Simulation summary

HISS run on As dangling bond (backed by one As, one Ga and one In) with added OH near the interface of Al2O3 on As-terminated In0.5Ga0.5As(001), 0.9 Å into the In0.5Ga0.5As from interface 1, the upper As-terminated (001) face of In0.5Ga0.5As against Al2O3 (remark: one site in one model; a lower structure may be missing; the passivant doesn't stay bonded at the defect; the defect moves or rebonds away from this site; the same calculation in HSE06 missed its lab check) finished: transition level above valence band of In0.5Ga0.5As (-1/-2) = 0.68 eV